Calculated properties

With SevenNet-l3i5 (machine-learned potential), we obtain for SnSiGe (No. 8) (biaxially strained by +0.8% in the (100) plane) (remark: without LO-TO splitting) a maximum zone-center phonon frequency (no LO-TO splitting) of 347 1/cm. With GGA-PBEsol, we obtain for VCr3Si4 (R3) (+1.6% biaxial strain in the (0001) plane) an ε_⊥ (normal to the (0001) plane) of -1.121 %. With GGA-PBEsol, we obtain for TiGe (F-43m) (remark: without LO-TO splitting) a maximum zone-center phonon frequency (no LO-TO splitting) of 252 1/cm. Calculations on Ba2MnNiO6 (No. 123) (+1% uniaxial strain parallel to [110]) with GGA-PBE yield a cell parameter a of 3.949 Å, a unit-cell edge length c of 8.007 Å, a volumetric mass density of 6.441 g/cc, an average nearest-neighbor distance of 2.115 Å, a shortest O nearest-neighbour distance of 1.903 Å and a maximum first-shell O–neighbour separation r_max of 1.974 Å. With HSE06@PBE, we obtain for ordered In0.5Al0.5N (No. 8) a theoretical band gap E_g of 2.28 eV. In the lab, In0.5Al0.5N (alloy, wurtzite, P63mc) shows an optical gap of 2.56 eV (film, sputtered on sapphire, degenerate n-type 10^20-10^21 cm-3, Burstein-Moss shifted). Calculations on MgZnAl4O8 (No. 8) with r²SCAN yield a harmonic mean of the directional hole effective masses of 3.441 m_0. Calculations on VMoC2 (No. 123) with LDA yield a minimum optical phonon frequency ω_min at the Γ point (imaginary modes negative) of 198.6 1/cm. Calculations on SrCuSnO4 (I4mm) with PBE+D3(BJ) yield a theoretical band gap E_g of 0.00 eV. Calculations on LiCdF3 (No. 221) with PET-MAD-S 1.6 (machine-learned potential) yield a compression modulus of 67 GPa. Calculations on ordered Ge0.75Si0.25 (No. 115) with LDA yield a Debye temperature from elastic constants of 414.9 K. Calculations on Pb2HfZrO6 (No. 123) with LDA (remark: doubtful) yield an electron effective mass m* of 0.27 m_0. Calculations on manganese selenide (MnSe) (No. 119) (biaxially strained by -1.2% in the (110) plane) with WC yield a theoretical band gap E_g of 0.96 eV. In the lab, unstrained MnSe (NaCl type, Fm-3m) shows a band gap of 2.5 eV.